Simulation summary

Na6FeS4 (P63mc), Bi substituting for Fe, 1 in 4 by PBEsol -> a 9.000 Å, lattice constant c 6.876 Å, ⟨d_NN⟩ (dopant site, 4-fold coordination) 2.635 Å, change in average atomic volume 4.111 %
trigonal Mg3Nb6O11 (P-3m1), substitutional Er impurity at the Nb site, 1-in-12 replacement by PBEsol -> a 6.052 Å, lattice constant c 7.500 Å, ⟨d_NN⟩ (dopant site, 5-fold coordination) 2.205 Å, change in average atomic volume 1.192 %